According to r2SCAN, a neutral vacancy on the germanium sublattice in orthorhombic YGe3 in Cmcm, #63 (Ge-rich chemical potential, lattice site 4c, frac. coords. [0, 0.81, 0.25]) has an unrelaxed formation energy E_f of 1.68 eV.
According to r2SCAN+rVV10, a neutral vacancy on the vanadium sublattice in monoclinic VTe2 in C2/m, #12 (in the vanadium-rich limit) has an unrelaxed formation energy E_f of 3.06 eV and a net moment change of -1.4 μB.
According to r2SCAN, a neutral vacancy on the calcium sublattice in orthorhombic Ca6Au5Ge in Cmmm, #65 (Wyckoff 8n, x = 0, y = 0.33, z = 0.25, calcium-rich growth) has an unrelaxed formation energy E_f of 2.56 eV.
At the r2SCAN level, a neutral vacancy on the titanium sublattice in monoclinic Hf2Ti2C3 in C2/m, #12 (in the titanium-rich limit) shows an unrelaxed formation energy E_f of 6.27 eV and a net moment change of 0.0 μB.